* Br-Si(100) surface (2×1, 1 Br on each dimer atom), etch step (*Si)2SiBr2 + H2O(g) → (*Si)SiBr2(OH) + *SiH (H2O breaking the Si-Si back bond; once the site has reacted with 1 Br2), computational cell spanning 1.18 nm² in the surface plane: rev-vdW-DF2//r2SCAN+rVV10 (remark: not checked against measurements; includes the strain of a crowded layer; one ligand starts as a bridge to another atom) adsorption energy ΔE_ads of the unreacted species (more negative = more strongly bound) -0.20 eV, ΔE_rxn (separated reactants → product, best site found) -1.34 eV
* gas-phase dissociative electron attachment e⁻ + TeMe(NEt2) → TeMe⁻ + NEt2: B2GP-PLYP-D3(BJ)//ωB97X-D3(BJ) (remark: not checked against measurements) thermochemical onset at 0 K 0.09 eV
* intermediate minimum along the reaction coordinate for In–N scission by HCl in the water-solvated InN model cluster In(OH)F(H2O)-NHIn(OH)2(H2O), 3 further explicit waters, etchant at 1 mol/L, its parts already together, a path on which the metal first binds the new group; at this point: with the bond whole and a new group other than water on the metal: B3LYP-D4/C-PCM angle between the newly formed bond and the leaving-group bond 99 deg
* alpha-aluminum oxide in R-3c, rhombohedral, Mg_Al-N_O, charge +3, C1 symmetry, local vibrational mode: the highest of 2: PBEsol at r2SCAN's lattice (remark: its lab check passed, but had no case like this) harm. freq. 1104 cm⁻¹